Computed values

When the As<sub>Ga</sub>–H<sub>i</sub> center in zincblende GaAs is calculated with HSE06 hybrid DFT, the metastable transition level above valence band (+1/0) is 1.12 eV, the metastable transition level below conduction band (+1/0) is 0.23 eV, the metastable transition level above valence band (0/-1) is 1.10 eV and the metastable transition level below conduction band (0/-1) is 0.25 eV.